Computed values

According to r²SCAN+rVV10, copper tantalum telluride in I4̄2m has a net spin moment of 0.0 μB per atom.

At the DFT (r2SCAN) level, PtOs₅ in Cmmm shows a net spin moment of 0.0 μB per atom.